At the r²SCAN+rVV10 level, PtIrSbTe2 (space group Pna21) shows a mean atomic volume of 22.6 Å³/atom.

According to PBE, B20 rhenium monosilicide has a bulk elastic modulus of 248 GPa.

According to r2SCAN, Ni5Ga6 (space group P4/mmm, No. 123) has a mean atomic volume of 12.7 Å³/atom.

According to PBEsol, TiMoB4 (space group P6/mmm, No. 191) (compare: mixture) has a V_PBEsol of 8.46 Å³/atom and a PBEsol formation energy of -0.751 eV atom⁻¹.

According to PBEsol, Cs2ThF6 (space group P-3, No. 147) has a calculated electronic band gap of 6.52 eV.

At the r2SCAN level, Fe7PdN (space group I-4m2, No. 119) shows an E_f of -0.03 eV atom⁻¹.

At the PBEsol, quasi-harmonic to first order level, ZnAu2RhO4 (space group P2/m) shows an average linear thermal expansion coefficient at room temperature (PBEsol) of 8.4 ppm/K, a mean linear CTE (300–1000 K, PBEsol) of 9.9 ppm/K, a PBEsol Grüneisen parameter γ at room temperature of 1.39 and an isochoric thermal pressure coefficient at room temperature calculated with the PBEsol functional of 3.76 MPa/K.

According to r²SCAN+D4, (PHF2)(PF3) (space group P1, No. 1) has an E_f of -2.01 eV atom⁻¹.

At the r2SCAN level, Sr2Cu(OH)6 (space group P21/c) (remark: the magnetic order is undecided) shows a magnetization M of 0.00 Bohr magnetons per atom.

At the r2SCAN level, SrZnTl (space group P63/mmc) shows a shear modulus μ of 26 GPa and an E of 64 GPa.

At the r²SCAN+U+rVV10 level, CrTiCl4 (space group C2/c) shows a largest site-resolved magnetic moment of 3.44 Bohr magnetons, a spontaneous magnetization of 0.00 T and an energy advantage of parallel spin alignment over the best alternative arrangement of -31 meV per magnetic atom.

According to r²SCAN+rVV10, RbNaAu2O4 (space group Cmmm, No. 65) has a magnetization M of 0.00 Bohr magnetons per atom.